Calculations on monoclinic WMoO6 (Pm, monoclinic) with DFT-LDA (remark: doubtful) yield a directionally averaged hole effective mass (harmonic mean) of 1.701 m_e.

With r2SCAN meta-GGA, we obtain for monoclinic C2Si3 (Cm, monoclinic) a calculated VBM–CBM gap of 0.0 eV.

Calculations on PbSi3 (P2/m) with r2SCAN meta-GGA yield a mean Pb-site bond distance (CN = 4) of 2.679 Å.

Calculations on Ag5CuSn2 (Pm) (+1% biaxial strain in the (001) plane) with GGA-PBE yield a distance from silver to the furthest atom in its first coordination sphere of 3.094 Å.